First-principles data

1. initially bare monoclinic HfO2(-111), then modified (O replaced by 2 Br: 3.1 per nm²), recoil ejection of HfBr from the surface, kick along the outward normal to the group HfBr as a whole with ligands that it shared with its neighbours, which has 4 Hf-O, 1 Hf-Br and 1 Br-Hf bonds to the surface and whose Hf lies 2.50 Å below the highest atom, 1.31 nm² cell at 0 K: r2SCAN mean Bader charge of the Br bonded to it (before the kick) -0.64 e, mean Bader charge of the Hf bonded to it (before the kick) 2.58 e, mean Bader charge of the O bonded to it (before the kick) -1.30 e